fluorinated monoclinic HfO2(-111), with 18.3 F per nm², surface Hf atom (bonded to 5 F and 2 O, and to N of the adsorbate; 1.1 Å below the adsorbate-free surface's top heavy atom) beside intact adsorbed Zr(NMe2)4, coverage 0.76 per nm² by HSE06 ΔSCF on r²SCAN+rVV10 geometries (remark: its lab check passed, but had no case like this; the surface is metastable, as it has a lower form; a bond of the surface opens; less sure for a transition metal in a compound) => Hf 4f7/2 relative binding energy (substrate line set to zero) 1.36 eV
β-Si3N4(0001) surface with 6.0 NH2 and 6.0 NH groups per nm², Hf atom (in a molecule with no bond to the surface; bonded to 4 N) of intact adsorbed Hf(NMe2)4, coverage = 0.67/nm2 by HSE06 ΔSCF on r²SCAN+rVV10 geometries (remark: not checked against measurements; less sure for a transition metal in a compound) => Hf 4f7/2 core-level shift referenced to Hf bound to 4 N in gaseous TDMAH -0.59 eV
α-cristobalite SiO2(101) with 2.4 OSiMe3 and 2.4 OH per nm², Hf atom (in a molecule with no bond to the surface; bonded to 4 N) of intact adsorbed Hf(NEt2)4, coverage 0.61 per nm² by PBEsol ΔSCF on r²SCAN+rVV10 geometries (remark: not checked against measurements; one of several forms of this termination; less sure for a transition metal in a compound) => core-level Hf 4f7/2 binding-energy shift (relative to Hf bonded to 4 N in gaseous Hf(NEt2)4) -0.63 eV